Computed values

| compound | symmetry | system | method | volume [Å³ per atom] |
|---|---|---|---|---|
| PbCaHfZrO6 | F-43m | - | DFT (r2SCAN) | 14.0 |
| Mg2ZnO3 | No. 164 | -1.5% uniaxial strain along [0001] | DFT (r2SCAN) | 9.4 |
| HfOS | P213 | - | DFT (PBE) | 15.5 |
| Cu2BrI | R3m | - | GFN1-xTB (tight binding) | 27.2 |